First-principles data

Al6P2As3Sb (P3m1), neutral P-on-As antisite (site 3 of 3), 48-atom cell, from the pure elements by PBEsol → formation energy E_f -0.23 eV
ScHf3N2 (P-3m1, trigonal), neutral N interstitial, 36-atom cell, from the pure elements by PBEsol → formation energy E_f -4.00 eV
murdochite-type Mg6MnO8, neutral O vacancy (5-fold site), 30-atom cell, from the pure elements by r2SCAN → formation energy E_f 5.62 eV
GaAlBN3 (Cmc21), neutral B interstitial, 24-atom cell, from the pure elements by PBEsol → formation energy E_f 4.63 eV
Sr2SnS3Se (Ama2, orthorhombic), neutral Se vacancy, 28-atom cell, from the pure elements by optB88-vdW → formation energy E_f 1.51 eV
palladium(II) selenite, neutral Pd-on-Se antisite in a sheet, 40-atom cell, from the pure elements by MS-PBEl (remark: doubtful: it includes the strain energy of another functional's geometry) → formation energy E_f 3.10 eV
calcium digermanide (P-3m1, trigonal), neutral Ge vacancy (site 3 of 4), 36-atom cell, Ge-rich by LDA (remark: doubtful: it includes the strain energy of another functional's geometry) → formation energy E_f 2.29 eV
Ca3IrSn3 (P-1, triclinic), neutral Ca interstitial, 28-atom cell, from the pure elements by r2SCAN → formation energy E_f 1.20 eV
ordered W0.25Mo0.75S0.5Te1.5 (Imm2, orthorhombic), neutral Te-on-Mo antisite (next to 6 Te), 24-atom cell, from the pure elements by HSE06 (remark: doubtful: it includes the strain energy of another functional's geometry) → formation energy E_f 3.94 eV
ordered BaS0.25Se0.75 (R-3m, rhombohedral), neutral Se-on-S antisite, 32-atom cell, from the pure elements by PET-OMat-S (machine-learned potential) → formation energy E_f 0.08 eV
MnPd14Ag (P4/mmm, tetragonal), neutral Ag-on-Pd antisite (site 2 of 5), 32-atom cell, from the pure elements by MS-PBEl (remark: doubtful: it includes the strain energy of another functional's geometry) → formation energy E_f -0.14 eV
Ca2HfPt4Ga3 (P-4m2, tetragonal), neutral interstitial C, 30-atom cell, from the pure elements by r2SCAN → formation energy E_f 1.13 eV